Calculated properties

Within DFT (PBEsol), IrPd5 (space group C2/m) is found to have a density ρ of 13.87 g/cm³, an average nearest-neighbor distance of 2.710 angstrom, a unit-cell parameter a of 8.614 angstrom, a unit-cell edge length b of 3.873 angstrom, a unit-cell parameter c of 5.472 angstrom and an angle between the a and c axes of the conventional cell of 108.1 °. orthorhombic RuCo7 (space group Pmmm) was studied in r2SCAN meta-GGA, where its density ρ equals 9.400 g/cm³, its average nearest-neighbor distance equals 2.483 angstrom, its unit-cell parameter a equals 2.526 angstrom, its unit-cell edge length b equals 5.070 angstrom, its unit-cell parameter c equals 7.085 angstrom and its ⟨dNN⟩ (Ru site, 12-fold coordination) equals 2.558 angstrom. Within HSE06 hybrid DFT, monoclinic Cd2ZnO2Cl2 (space group C2/m) is found to have a density ρ of 5.221 g/cm³, an average nearest-neighbor distance of 2.215 angstrom, a unit-cell parameter a of 12.21 angstrom, a unit-cell edge length b of 3.688 angstrom, a unit-cell parameter c of 6.395 angstrom and an angle between the a and c axes of the conventional cell of 119.7 °. rhombohedral In2B3P2Sb3 (space group R3m) was studied in r2SCAN meta-GGA, where its density ρ equals 5.348 g/cm³, its average nearest-neighbor distance equals 2.265 angstrom, its unit-cell parameter a equals 3.574 angstrom, its unit-cell parameter c equals 58.04 angstrom and its ⟨dNN⟩ (B site, 4-fold coordination) equals 2.198 angstrom. Within r2SCAN meta-GGA, SiCP2 (space group P1) is found to have a density ρ of 2.647 g/cm³, an average nearest-neighbor distance of 1.903 angstrom, a unit-cell parameter a of 5.538 angstrom, a unit-cell edge length b of 6.502 angstrom and a unit-cell parameter c of 7.827 angstrom. Co2Ag3 (space group R-3m) was studied in r2SCAN meta-GGA, where its density ρ equals 9.771 g/cm³, its average nearest-neighbor distance equals 2.740 angstrom, its unit-cell parameter a equals 2.740 angstrom, its unit-cell parameter c equals 34.62 angstrom and its ⟨dNN⟩ (Co site, 12-fold coordination) equals 2.748 angstrom. Within r2SCAN meta-GGA, monoclinic Ba3TaS6 (space group C2/m) is found to have a density ρ of 4.503 g/cm³, an average nearest-neighbor distance of 2.637 angstrom, a unit-cell parameter a of 12.27 angstrom, a unit-cell edge length b of 7.196 angstrom, a unit-cell parameter c of 7.684 angstrom and an angle between the a and c axes of the conventional cell of 121.4 °. Within r2SCAN meta-GGA, trigonal In2Al4N5Sb (space group P3m1) is found to have a density ρ of 5.093 g/cm³, an average nearest-neighbor distance of 2.013 angstrom, a unit-cell parameter a of 3.235 angstrom, a unit-cell parameter c of 19.04 angstrom and a ⟨dNN⟩ (N site, 4-fold coordination) of 1.991 angstrom. Within r2SCAN meta-GGA, trigonal KMoOsO6 (space group P312) is found to have a density ρ of 5.031 g/cm³ and a unit-cell parameter a of 5.241 angstrom. cubic Co2O3 (space group Ia-3) was studied in DFT (PBEsol), where its density ρ equals 6.404 g/cm³, its average nearest-neighbor distance equals 1.837 angstrom, its unit-cell parameter a equals 8.828 angstrom and its ⟨dNN⟩ (Co site, 6-fold coordination) equals 1.903 angstrom. As measured, Co2O3 (hexagonal) has a density of 5.18 g/cm³. hexagonal SiSe2 (space group P63/mmc) was studied in rVV10, where its density ρ equals 4.801 g/cm³, its average nearest-neighbor distance equals 2.609 angstrom, its unit-cell parameter a equals 3.573 angstrom, its unit-cell parameter c equals 11.64 angstrom and its minimum distance from Si to any other atom equals 2.609 angstrom. As measured, SiSe2 (Ibam) has a density of 3.65 g/cm³. Within r2SCAN meta-GGA, CdSnCl6 (space group R-3) is found to have a density ρ of 3.688 g/cm³, an average nearest-neighbor distance of 2.482 angstrom, a unit-cell parameter a of 6.313 angstrom, a unit-cell parameter c of 17.37 angstrom and a ⟨dNN⟩ (Sn site, 6-fold coordination) of 2.458 angstrom.